Computed values

a regular As-As bond with added NH near the interface of Al2O3 on As-terminated GaAs(001), 1.0 Å into the GaAs from interface 1, the upper As-terminated (001) face of GaAs against Al2O3 | r²SCAN (remark: one site in one model; one charge is only metastable; a lower structure may be missing; the passivant doesn't stay bonded at the defect; the defect moves or rebonds away from this site; the same calculation in HSE06 missed its lab check) | E(+1/0) − EV, with EV of GaAs -1.06 eV